Calculations on a Pb-for-Sn substitution in dolomite-type BaB2SnO6 (on 1 of 4 sublattice sites) with HSE06 yield a calculated largest eigenvalue gap in the neighborhood of the Fermi level of 4.357 eV and a calculated ε(lowest unoccupied) − ε(highest occupied) of 4.357 eV. With r2SCAN, we obtain for S substituting for Te (site 5 of 6) in a sheet of Bi2SbGaTe6 (1 in 12) (remark: doubtful: the cells may differ in a second way, such as a distortion that only some of them made, so their differences needn't come from the stated change) a calculated largest eigenvalue gap in the neighborhood of the Fermi level of 0.643 eV. With HSE06, we obtain for InAlB2P4 (Pmm2) a calculated largest eigenvalue gap in the neighborhood of the Fermi level of 1.098 eV and a calculated ε(lowest unoccupied) − ε(highest occupied) of 1.098 eV. With r2SCAN, we obtain for a S-for-Se substitution in Sb2Se2Te (No. 166) (on 1 of 14 sublattice sites) a calculated largest eigenvalue gap in the neighborhood of the Fermi level of 0.544 eV and a calculated ε(lowest unoccupied) − ε(highest occupied) of 0.544 eV. With DD-RSH-CAM, we obtain for Ga substituting for Pt in Cs2PtCl4 (P4/mmm) (1 in 4) (remark: doubtful) a calculated largest eigenvalue gap in the neighborhood of the Fermi level of 3.218 eV. With DD-RSH-CAM, we obtain for a Te-for-Hf substitution in scheelite-type hafnium germanate (on 1 of 4 sublattice sites) a calculated largest eigenvalue gap in the neighborhood of the Fermi level of 5.756 eV and a calculated ε(lowest unoccupied) − ε(highest occupied) of 5.756 eV. Calculations on P substituting for S (site 2 of 5) in MgCd4S5 (Cm) (1 in 15) with r2SCAN yield a calculated largest eigenvalue gap in the neighborhood of the Fermi level of 0.995 eV and a calculated ε(lowest unoccupied) − ε(highest occupied) of 0.650 eV. Calculations on InAl3P2As2 (P1) with SCAN yield a calculated largest eigenvalue gap in the neighborhood of the Fermi level of 1.338 eV and a calculated ε(lowest unoccupied) − ε(highest occupied) of 1.338 eV. With mBEEF, we obtain for an atomically thin sheet of PtSSe a calculated largest eigenvalue gap in the neighborhood of the Fermi level of 1.858 eV and a calculated ε(lowest unoccupied) − ε(highest occupied) of 1.858 eV. With r2SCAN, we obtain for a Ce-for-Gd substitution in hexagonal gadolinium oxide (on 1 of 12 sublattice sites) a calculated largest eigenvalue gap in the neighborhood of the Fermi level of 3.597 eV and a calculated ε(lowest unoccupied) − ε(highest occupied) of 0.526 eV. In the lab, undoped Gd2O3 (cubic, Ia-3) shows a band gap of 5.4 eV. With HSE06, we obtain for a Cd-for-Cu substitution in Cu2SiS3 (No. 36) (on 1 of 12 sublattice sites) a calculated largest eigenvalue gap in the neighborhood of the Fermi level of 0.994 eV, a calculated ε(lowest unoccupied) − ε(highest occupied) of 0.943 eV, a net spin magnetisation per cell of 1 μ_B and a maximum spin magnetic moment on a single atom of 0.206 μ_B. Measurements on undoped Cu2SiS3 (phase not stated) find a band gap of 2.56 eV. With HSE06, we obtain for ordered CdS0.25Se0.5Te0.25 (No. 38) a calculated largest eigenvalue gap in the neighborhood of the Fermi level of 1.088 eV and a calculated ε(lowest unoccupied) − ε(highest occupied) of 1.088 eV. With vdW-DF2, we obtain for CaPb4S5 (I4/m) a calculated largest eigenvalue gap in the neighborhood of the Fermi level of 1.371 eV and a calculated ε(lowest unoccupied) − ε(highest occupied) of 1.371 eV. Calculations on a Fe-for-Ta substitution in Ba2LaTaO6 (No. 148) (on 1 of 4 sublattice sites) with RS-DDH yield a calculated largest eigenvalue gap in the neighborhood of the Fermi level of 2.944 eV, a calculated ε(lowest unoccupied) − ε(highest occupied) of 2.944 eV, a net spin magnetisation per cell of 3 μ_B and a maximum spin magnetic moment on a single atom of 2.910 μ_B. With HISS, we obtain for a Bi-for-vanadium substitution (9-fold site) in SrV3O7 (No. 59) (on 1 of 12 sublattice sites) a calculated largest eigenvalue gap in the neighborhood of the Fermi level of 2.557 eV, a calculated ε(lowest unoccupied) − ε(highest occupied) of 1.244 eV, a net spin magnetisation per cell of 10 μ_B and a maximum spin magnetic moment on a single atom of 0.794 μ_B. With v2-sregTM, we obtain for CuHgF5 (P-1) a calculated largest eigenvalue gap in the neighborhood of the Fermi level of 1.534 eV and a calculated ε(lowest unoccupied) − ε(highest occupied) of 0.444 eV.